Simulation summary

Q: What does HSE06 (relaxed in HSE06) give for nitrogen substituting for oxygen in amorphous InGaZnO4 with a low density of 4.75 g/cm³ (at an O site originally bonded to In at 2.11 Å, In at 2.14 Å, In at 2.26 Å) (remark: a learned potential made the glass; not checked against measurements, and a related check on crystals missed; one site in one model)?
A: The V_O filling energy per ½N2 (charge 0 vacant, -1 occupied, ε_F at the CBM, negative if energy is released) is 0.89 eV and the V_O filling energy per ½N2 (charge +2 vacant, -1 occupied, ε_F at the CBM, negative if energy is released) is -0.24 eV.